r2SCAN meta-GGA predicts that a Ga atom (bonded to 5 O; 2.37 Å from the defect) at an O vacancy holding two H (charge +2; as one H on metal and a hydroxyl; the missing O was bonded to 3 In and 1 Zn; nearest metals In at 2.1 Å, In at 2.1 Å, In at 2.6 Å, Zn at 2.7 Å and Ga at 3.2 Å) in amorphous InGaZnO4 (cooled at 3 K/ps) (remark: such values missed their lab check; a learned potential made the glass) has a gallium-71 quadrupolar coupling C_Q of -9.6 MHz and a quadrupolar asymmetry parameter η_Q of 0.80.